Computed values

When an O atom (of a hydroxyl; neighbours Ga at 1.88 Å (which has 4 O), In at 2.15 Å (5 O); H at 0.966 Å; 0.97 Å from the defect) at interstitial H (charge +1; as a hydroxyl; nearest metals Ga at 2.4 Å, In at 2.6 Å, Zn at 3.2 Å, Zn at 3.4 Å and Ga at 3.8 Å) in low-density amorphous InGaZnO4 (5.24 g/cm³) is calculated with LAK with a full core hole on r2SCAN geometries (remark: such values missed their lab check; a learned potential made the glass; the structure isn't a minimum in HSE06), the shift of the onset of the O K-edge absorption (relative to the same atom without the defect) is 1.79 eV and the shift of the centroid of the O K-edge absorption (relative to the same atom without the defect) is 1.10 eV.